DFT-PBE run on CdZnS₂ [P3m1], P3m1 configuration, 12% heteroatomic pairs (remark: doubtful: it includes the strain energy of another functional's geometry) finished: energy per atom referenced to the P3m1-ordered phase with 25% unlike pairs = -0.213 meV/atom